LiPdH3 in Pm-3m by r2SCAN => volume 8.4 Å³/atom